First-principles data

PdPt4Sb2 (space group P4/mmm, #123) by r2SCAN => average Bader charge of Pd -0.14 e, average Bader charge of Pt -0.44 e, average Bader charge of Sb 0.94 e
C18H20O (space group P-1, #2) by r²SCAN+rVV10 => average Bader charge of C 0.02 e, average Bader charge of H 0.04 e, average Bader charge of O -1.17 e
Au5Ca3 (space group P-62m, #189) by r2SCAN => average Bader charge of Ca 1.44 e, average Bader charge of Au -0.87 e
Cr8CuFe3S16 (space group R3m, #160) by r2SCAN => average Bader charge of Cu 0.60 e, average Bader charge of Fe 1.15 e, average Bader charge of Cr 1.40 e, average Bader charge of S -0.96 e
Ga2Ti3Zn (space group P4/mmm, #123) by r2SCAN => average Bader charge of Ti 0.99 e, average Bader charge of Zn -0.98 e, average Bader charge of Ga -0.99 e
Ba2Ag4Zn3Ga (space group P-4m2) by r2SCAN => average Bader charge of Ba 1.27 e, average Bader charge of Ag -0.60 e, average Bader charge of Zn -0.01 e, average Bader charge of Ga -0.10 e
Am2Be2GeO7 (space group P-421m, #113) by r2SCAN => average Bader charge of Be 1.76 e, average Bader charge of Am 2.15 e, average Bader charge of Ge 2.48 e, average Bader charge of O -1.47 e
PbO (space group Pnma) by r²SCAN+rVV10 => average Bader charge of Pb 1.23 e, average Bader charge of O -1.23 e